Simulation summary

[one-shot HSE06 on r²SCAN+rVV10 orbitals and geometries] a free-standing (100) film of 6 cation layers cut from polar orthorhombic (Pca21) Hf0.5Zr0.5O2, polar axis c, Hf and Zr in alternate planes, with 2 NH3 taken up on each face per 26 Å² cell (remark: not checked against measurements; sensitive to the arrangement of H; the k-mesh can miss a band edge): ionisation energy of the positively polarised face = 4.27 eV, ionization potential of the negatively polarized surface = 4.99 eV
[r²SCAN+rVV10] vacuum-separated HfO₂ (110) slab containing 8 cation planes and constructed from the non-centrosymmetric orthorhombic structure (space group Pca2_1), polar axis c, with 2 × (O replaced by 2 F) on each face per 36 Å² cell (remark: the same calculation in HSE06 missed its lab check; the k-mesh can miss a band edge): ionization energy from the bulk VBM averaged over both surfaces = 9.73 eV
[r²SCAN+rVV10] vacuum-separated ZrO₂ (111) slab containing 5 cation planes and constructed from the non-centrosymmetric orthorhombic structure (space group Pca2_1), polar axis c, with 1 × (NH2⁻ added on the positive face and H⁺ added on the negative face) per 46 Å² cell (remark: the same calculation in HSE06 missed its lab check; sensitive to the arrangement of H; the k-mesh can miss a band edge): depth of the bulk valence band maximum below the vacuum level of the positive polar face = 6.53 eV, IE from the bulk valence band edge (P⁻ face) = 6.47 eV
[one-shot HSE06 on r²SCAN+rVV10 orbitals and geometries] isolated GaN(11-20) slab of 10 cation planes built from the P6_3mc wurtzite phase, with 1 HCl taken up on each face per 29 Å² cell (remark: this method missed its lab check; sensitive to the arrangement of H; the k-mesh can miss a band edge): ionization energy from the bulk VBM averaged over both surfaces = 7.74 eV
[one-shot HSE06 on r²SCAN+rVV10 orbitals and geometries] a free-standing (-111) film of 6 cation layers cut from monoclinic (P21/c) HfO2, bare, doped with 1 Y for Hf and 1 interstitial H per 44 Å² cell, dopants in the outermost cation layer (remark: not checked against measurements; the k-mesh can miss a band edge): depth of the valence band maximum below the vacuum level of the face near the dopants = 6.61 eV, ionisation potential of the surface furthest from the dopants = 7.60 eV, electron affinity (EA) at the face closest to the dopants = 1.21 eV, depth of the conduction band minimum below the vacuum level of the far face = 2.20 eV, calculated electronic band gap (counting any surface states) = 5.40 eV
[HSE06 on r²SCAN+rVV10 geometries] a free-standing (11-20) film of 3 cation layers cut from wurtzite (P63mc) AlN, bare (remark: not checked against measurements; the k-mesh can miss a band edge): average ionization potential of the two surfaces = 6.02 eV, electron affinity χ (two-surface average) = 2.79 eV, calculated electronic band gap (counting any surface states) = 3.23 eV
[r²SCAN+rVV10] freestanding anatase-phase (I41/amd) TiO₂ nanosheet with (110) faces and 12 cation layers, with 1 H2O taken up on each face per 25 Å² cell (remark: not checked against measurements; sensitive to the arrangement of H; the k-mesh can miss a band edge): average ionization potential of the two surfaces = 7.76 eV, electron affinity χ (two-surface average) = 5.03 eV, calculated electronic band gap (counting any surface states) = 2.73 eV
[r²SCAN+rVV10] substrate-free alpha-Ga₂O₃ film (R-3c corundum) with (0001) orientation and 6 layers of cations, indexed on a 5.0 × 5.0 × 13.4 Å cell, with 2 H2O taken up on each face per 22 Å² cell (remark: not checked against measurements; some molecules are loosely bound and turn easily; sensitive to the arrangement of H; the k-mesh can miss a band edge): average ionization potential of the two surfaces = 7.30 eV, electron affinity χ (two-surface average) = 3.57 eV, calculated electronic band gap (counting any surface states) = 3.73 eV